r²SCAN predicts that wurtzite indium monophosphide (112̄0) in P6₃mc (8.4 Å thin film) has an ionization energy of 5.61 eV. Measurements on InP (F-43m) find an ionisation energy of 5.75 eV. PBEsol predicts that Rh2O3(II)-type diindium trioxide (010) (11.1 Å thin film) has an ionization energy of 6.46 eV. Measurements on In2O3 (Ia-3) find an ionisation energy of 8.15 eV. PBE+D3(BJ) predicts that a nanosheet of Bi₃SbSe₂Te₄ in Pm (2-layer-thick film) (remark: doubtful) has an ionization energy of 4.92 eV. LAK gives wurtzite indium monoantimonide (101̄0) (16.2 Å thin film) an ionization energy of 4.68 eV. In experiments on InSb (F-43m), the ionisation energy is 4.77 eV.